Computed values

Compound	Symmetry	System	Theory	Result
Mg2AsP7	P1	+2% biaxial strain in the (001) plane	PBEsol	E_strained − E_unstrained 5.162 meV/atom; ⟨σ_∥⟩ (tension positive) 2.045 GPa
ordered In0.8Ga0.2N	#71	-	PBEsol	ΔH_f 0.15 eV atom⁻¹
orthorhombic NiGe	Pnma	-	HSE06	lowest optical phonon frequency at Γ (imaginary shown as negative) 108.5 1/cm
ordered Mg0.5Cd0.25Hg0.25Te	#6	-	PBEsol	a-axis length 7.830 angstrom; unit-cell parameter b 4.594 angstrom; length of lattice vector c 7.879 angstrom; ρ 5.413 g/cm3; mean distance to the closest neighbouring atom 2.802 angstrom; angle between the a and c axes of the conventional cell 109.3 deg
RbH2PO3S	#8	-	r2SCAN50	theoretical energy gap 8.65 eV
V2SbS	#160	-	OFR2	ΔH_f -0.33 eV atom⁻¹
ordered Cd0.25Zn0.75Te	#6	-	HSEsol+SOC	theoretical minimum direct band gap 1.536 eV
ordered Ba0.75Ca0.25PAs	#8	-	BEEF-vdW	atomic volume 27.1 A^3/atom